crystal	space group	case	functional	remark	highest-frequency Γ mode without LO–TO splitting [cm^-1]
Cd4 S1 Se4 Zn1	Imm2	+4.5% [100]/[010] shear strain	GGA-PBEsol	without LO-TO splitting	267
Mo1 N1	P63/mmc	+0.5% strain applied along the [0001] axis	r²SCAN	without LO-TO splitting	595
Li2 Mg1 Zn1	Fm-3m	-	vdW-DF-cx	without LO-TO splitting	414
Ni2TaAl3	Cmmm	-	r²SCAN	without LO-TO splitting	403
Na3TeH	Pm-3m	-	DFT-LDA	without LO-TO splitting	753
Ni2 Ti1	Cmcm	+2% uniaxial deformation along [010], cell otherwise fixed	SevenNet-0 (machine-learned potential)	without LO-TO splitting	267
monoclinic Cu2GeS3	-	(001) in-plane biaxial strain of +1.5%	GGA-PBEsol	without LO-TO splitting	374
B6 Mo2 W1	R-3m	-	HSE	without LO-TO splitting	903
GeSe2O6	P21/c	-	GGA-PBEsol	without LO-TO splitting	812
Cu1 Ga1 La1 Ni1	R3m	+3% strain applied along the [1-100] axis	MACE-MPA-0 (machine-learned potential)	without LO-TO splitting	199
CNH6F	R3m	-	PET-OMAD-S+D3(BJ) (machine-learned potential)	without LO-TO splitting	3035
Ca3 Li2 P4 Zn2	P-3m1	-	HSE	without LO-TO splitting	505
Si3 Sn1	R-3m	(0001) in-plane biaxial strain of -1.5%	CHGNet 0.3.0 (machine-learned potential)	without LO-TO splitting	357
ZrVMo	P3m1	on the lattice of ZrNbMo	PET-OMAD-S (machine-learned potential)	without LO-TO splitting	208
Ag5 Li1	Pmmm	-	HSE	without LO-TO splitting	303
NaIrSSe	R3m	-	MACE-MPA-0 (machine-learned potential)	without LO-TO splitting	317
Ge1 In1 Sb1 Se4	R3m	+4.5% [11-20]/[0001] shear strain	rVV10	without LO-TO splitting	200
Al1 N3 Sc2	I4/mmm	+2.25% strain applied along the [001] axis	PET-MAD-S 1.6 (machine-learned potential)	without LO-TO splitting	696
La2 Sn1 Te1	R-3m	-	HSE	without LO-TO splitting	134
Ge1 Sn1 Sr1 Zn2	I4mm	-	GGA-PBEsol	without LO-TO splitting	206
As2 Ge2 Hf1 Zr1	P4mm	-	optB88-vdW	without LO-TO splitting	217
C4 N6	Cmce	external pressure of 4 GPa	rVV10	without LO-TO splitting	2283
Pd3In	Pm-3m	-	vdW-DF2	without LO-TO splitting	159
La1 O4 Sr1	Cm	(100) plane strained biaxially by +2.25%, remaining dimensions unchanged	HSE	without LO-TO splitting	1222